DFT results

optB88-vdW gives substitutional tantalum on the lutetium site in MgZn2-type LuOs2 (doped with 8.33% tantalum) a density of states within about 0.4 eV of the Fermi level of 0.910 states/eV per atom. LDA predicts that a neutral Ga-on-Al antisite (4-fold site) in GaAlNAs (space group P3m1) (32-atom cell) has a density of states within about 0.4 eV of the Fermi level of 0.092 states/eV per atom. r2SCAN predicts that AlRu (space group R-3m, no. 166) has a density of states within about 0.4 eV of the Fermi level of 0.697 states/eV per atom. PBE gives Mg2Sn2As3 (space group R3m, no. 160) a density of states within about 0.4 eV of the Fermi level of 0.374 states/eV per atom. PBEsol gives substitutional manganese on the vanadium site in VTiSi2 (space group Cmmm, no. 65) (sublattice concentration 1/8) a density of states within about 0.4 eV of the Fermi level of 0.715 states/eV per atom, a spin polarisation near the Fermi level of 0.72 %, a net spin moment of the cell of 2.551 μB and a largest spin moment on one atom of 2.105 μB. PBE gives NbReSi (space group P-62m, no. 189) a density of states within about 0.4 eV of the Fermi level of 0.587 states/eV per atom. LDA gives substitutional oxygen on the phosphorus site (site 2 of 3) in Ti6CP5 (space group P2/m, no. 10) (doped with 20% oxygen) a density of states within about 0.4 eV of the Fermi level of 0.577 states/eV per atom. SCAN predicts that LiIn (space group Pm-3m) has a density of states within about 0.4 eV of the Fermi level of 0.293 states/eV per atom. r2SCAN predicts that Nb substituting for W in WMoN2 (space group Pmm2) (1 in 8) has a density of states within about 0.4 eV of the Fermi level of 0.512 states/eV per atom. r2SCAN predicts that substitutional zirconium on the titanium site in TiAu2 (space group I4/mmm, no. 139) (sublattice concentration 1/9) has a density of states within about 0.4 eV of the Fermi level of 0.480 states/eV per atom, a spin polarisation near the Fermi level of 41.58 %, a net spin moment of the cell of 4.438 μB and a largest spin moment on one atom of 0.523 μB. PBEsol predicts that a neutral vacant silicon site (next to 3 W and 6 Zr) in ZrWSi (space group P31m, no. 157) (periodic cell with 27 atoms) has a density of states within about 0.4 eV of the Fermi level of 0.741 states/eV per atom. PBEsol predicts that substitutional selenium on the tellurium site in maslovite (PtBiTe) (sublattice concentration 1/8) has a density of states within about 0.4 eV of the Fermi level of 0.452 states/eV per atom.